Simulation summary

Within RPA+ on HSE06's orbitals, diffusion of the Cl_Se-V_Se complex in zinc-blende ZnSe (triply positive) (remark: The guest and the vacancy have formal charges of one sign, so they may repel, and be kept together only by the definition; this method missed its lab check) is found to have an E_mig for diffusion in three dimensions of 1.43 eV.
Within r²SCAN, the (0001) face of hexagonal RuNb3S6 (P6322) (outermost layer 3 S, subsurface 3 Nb) is found to have a workfunction of 6.2 eV.